DFT results

[DFT-PBEsol] AuCu3-type LuGa3 (remark: doubtful): near-Fermi-level density of states (DOS, window half-width ≈ 0.2 eV) = 0.383 states/eV per atom
[DFT-PBEsol] LiAuAsCl (space group Pmmn), neutral As vacancy, 32-atom cell, from the pure elements (remark: doubtful): formation energy = 1.01 eV
[DFT-PBEsol] TiO2-II(010) (space group Pbcn), 11.2 Å thin film: CBM depth below vacuum = 4.49 eV; vs expt.: TiO2 (phase not stated): electron affinity = 4.1 eV (from conduction band minimum versus vacuum)
[DFT-PBE] Cs2SiF6 (space group Fm-3m), (110) surface, 12.5 Å film: CBM depth below vacuum = 1.31 eV
[PET-OMat-S (machine-learned potential)] In3Ga2AlP6 (space group Pm): bulk modulus B = 69 GPa
[PBEsol+U] ordered Ge0.5Si0.5O2 (space group C222_1): average volume per atom = 13.3 Å3/atom
[DFT-PBEsol] ordered Zr0.5Ti0.5Si(100) (space group P2_1/m), 10.3 Å thin film: near-Fermi-level density of states (DOS, window half-width ≈ 0.2 eV) = 0.579 states/eV per atom
[DFT-PBEsol] ordered Sr0.5Ca0.5Te (space group P4/mmm): formation enthalpy = -1.68 eV atom⁻¹
[MACE-MPA-0+D3(BJ) (machine-learned potential)] SnSSe (space group P63mc), neutral Se vacancy, under +1.6% of biaxial strain in the (0001) plane (on the ordered crystal's own axes), 24-atom cell, from the pure elements: formation energy = 1.49 eV
[DFT-PBE] BaMn2P2, (101) film, about 7 Å thick: near-Fermi-level density of states (DOS, window half-width ≈ 0.2 eV) = 0.798 states/eV per atom, spin polarization around the Fermi energy = -51.68 %, maximum local spin moment = 2.697 Bohr magnetons
[DFT-PBEsol] RhTe2(100) (space group Pnnm), 5.4 Å thin film: work function = 4.71 eV
[HSE06@PBE] ordered Sn0.5Ge0.5Te(010) (space group Cm), 8.6 Å thin film: calculated minimum direct band gap = 0.958 eV
[DFT (LDA)] xenotime YPO4(110) (space group I4_1/amd), 12.2 Å thin film: ionisation energy = 7.64 eV
[DFT-PBE] ZrCuSiAs(100) (space group P4/nmm), 3.7 Å thin film: average nearest-neighbor distance = 2.487 Å, film thickness (nucleus to nucleus) = 2.995 Å, shortest interatomic distance d_min = 2.388 Å
[vdW-DF] Sr2AgO4(001) (space group I4/mmm), 18.7 Å thin film: calculated E_g = 0.00 eV
[DFT-PBEsol] ordered Zn0.25Hg0.75Te (space group P-43m): max. Γ phonon freq. (computed cell) = 167.2 1/cm, energy relative to the composition-weighted average of HgTe and ZnTe in their F-43m forms = 8.314 meV per atom